Simulation summary

crystal, symmetry, system, measured, functional, remark, result
ZrSiS, P4/nmm, -, -, GGA-PBEsol, -, min. optical phonon freq. at Γ (imag. as negative) 130.5 cm⁻¹
cubic calcium scandate, Fd-3m, -, -, MACE-MPA-0+D3(BJ) (machine-learned potential), -, min. optical phonon freq. at Γ (imag. as negative) 146.9 cm⁻¹
tetragonal MgCu2I4, I-42m, -, -, GFN1-xTB (tight binding), -, min. optical phonon freq. at Γ (imag. as negative) 55.10 cm⁻¹
cubic Ba2PtFeZn6, Fm-3m, -, -, SevenNet-l3i5 (machine-learned potential), -, min. optical phonon freq. at Γ (imag. as negative) -39.73 cm⁻¹
monoclinic HAlSeO5, C2/c, -, -, MACE-MPA-0 (machine-learned potential), -, min. optical phonon freq. at Γ (imag. as negative) 68.69 cm⁻¹
monoclinic C32H16O6, P21/c, at a pressure of 1 GPa, -, r2SCAN+D3(BJ), -, min. optical phonon freq. at Γ (imag. as negative) 14.07 cm⁻¹
C14H16Ag2N6O8, P-1, at 2 GPa, -, r2SCAN+D3(BJ), -, min. optical phonon freq. at Γ (imag. as negative) 45.06 cm⁻¹
Hf2ZrSnO8, I-42m, -, -, SevenNet-0 (machine-learned potential), -, min. optical phonon freq. at Γ (imag. as negative) -43.08 cm⁻¹
hexagonal NbIrCo, P63/mmc, -, -, HSE12, -, min. optical phonon freq. at Γ (imag. as negative) 114.0 cm⁻¹
cubic titanium dioxide, Fd-3m, -, "TiO2 (phase not stated): refractive index = 2.9 (at 488 nm, 298 K); TiO2 (rutile, P42/mnm): electronic permittivity = 7.37 (weighted mean over directions), size of the birefringence = 0.29 (at 589 nm, uniaxial positive)", GGA-PBEsol, -, min. optical phonon freq. at Γ (imag. as negative) 17.38 cm⁻¹; one-third of the trace of the high-frequency dielectric tensor 3.226; polarization-averaged long-wavelength refractive index 1.796; refractive index difference n_e − n_o 0.000
Ta2Cr3C2N3, P3m1, -, -, MACE-MPA-0 (machine-learned potential), -, min. optical phonon freq. at Γ (imag. as negative) 55.77 cm⁻¹
tetragonal CrAg5P, P4/mmm, -, -, MACE-MPA-0 (machine-learned potential), not the ground state, min. optical phonon freq. at Γ (imag. as negative) 70.07 cm⁻¹
rhombohedral Au2TeBr6, R-3, -, -, MACE-MPA-0+D3(BJ) (machine-learned potential), -, min. optical phonon freq. at Γ (imag. as negative) 22.83 cm⁻¹
orthorhombic InGa3PBi3, Pmm2, -, -, PET-MAD-S 1.6 (machine-learned potential), -, min. optical phonon freq. at Γ (imag. as negative) 34.22 cm⁻¹
cubic Fe2Al3Sn, Fd-3m, -, -, GGA-PBEsol, -, min. optical phonon freq. at Γ (imag. as negative) 83.43 cm⁻¹
orthorhombic SrZn2O3, Immm, -, -, vdW-DF-cx, -, min. optical phonon freq. at Γ (imag. as negative) 73.24 cm⁻¹
CuPt4Ni3, I4/mmm, -, -, GGA-PBEsol, -, min. optical phonon freq. at Γ (imag. as negative) 81.37 cm⁻¹
tetragonal carbon dioxide, P42/mnm, at a pressure of 3 GPa, -, HSE06+D3, -, min. optical phonon freq. at Γ (imag. as negative) 126.1 cm⁻¹
Hg6STe5, P3m1, -, -, GGA-PBEsol, -, min. optical phonon freq. at Γ (imag. as negative) 13.36 cm⁻¹; R(589 nm) 36.80 %; real refractive index (589 nm) 3.708; extinction coefficient at 589 nm 1.142; real refractive index (193 nm) 1.380; extinction coefficient at 193 nm 1.927
monoclinic Be2Si2P3Bi, C2, -, -, GGA-PBEsol, -, min. optical phonon freq. at Γ (imag. as negative) 108.5 cm⁻¹
Hf6AlGa2N3, C2/m, -, -, GGA-PBEsol, -, min. optical phonon freq. at Γ (imag. as negative) 86.91 cm⁻¹
monoclinic C8H4N2Se2, P21/c, -, -, r2SCAN+D3(BJ), -, min. optical phonon freq. at Γ (imag. as negative) 32.87 cm⁻¹
tetragonal UFe2Si2, I4/mmm, -, -, GGA-PBEsol, -, min. optical phonon freq. at Γ (imag. as negative) 95.94 cm⁻¹
orthorhombic MnCd7SeTe7, Pmm2, -, -, SevenNet-0 (machine-learned potential), -, min. optical phonon freq. at Γ (imag. as negative) 27.39 cm⁻¹
tetragonal V5Al4, I4/mmm, -, -, MACE-MPA-0 (machine-learned potential), -, min. optical phonon freq. at Γ (imag. as negative) 115.8 cm⁻¹
tetragonal MnFe5Co2, I4/mmm, -, -, MEAM (force field), -, min. optical phonon freq. at Γ (imag. as negative) 64.46 cm⁻¹
orthorhombic Ti3Bi2Sb, Cmcm, -, -, GGA-PBEsol, -, min. optical phonon freq. at Γ (imag. as negative) 40.42 cm⁻¹
tetragonal Ta2Ni2Al, P4/mbm, -, -, MACE-MPA-0 (machine-learned potential), -, min. optical phonon freq. at Γ (imag. as negative) 78.15 cm⁻¹
orthorhombic Ta2WCo5, Pmmm, -, -, SevenNet-0 (machine-learned potential), -, min. optical phonon freq. at Γ (imag. as negative) 53.33 cm⁻¹
hexagonal Ga4SiC4, P63mc, -, -, SevenNet-l3i5 (machine-learned potential), -, min. optical phonon freq. at Γ (imag. as negative) 49.34 cm⁻¹
Zn7Cu, Fmmm, -, -, DFT-LDA, doubtful: it relaxed to a cell whose proportions differ from the given one's by over 8%, min. optical phonon freq. at Γ (imag. as negative) 93.90 cm⁻¹
rhombohedral C4F6, R-3m, "(0001) biaxial strain, ε_∥ = +3%, ε_⊥ = 0", -, HSE06+D3, -, min. optical phonon freq. at Γ (imag. as negative) -36.14 cm⁻¹